Simulation summary

CsF$_2$ (I4/mmm, No. 139) / DFT (r2SCAN) / a-axis length: 4.178 Å / lattice constant c: 7.270 Å / density: 4.474 g/cm³ / nearest-neighbor distance averaged over all atoms: 2.231 Å / mean interatomic distance between cesium and its 2 nearest neighbouring atoms: 2.615 Å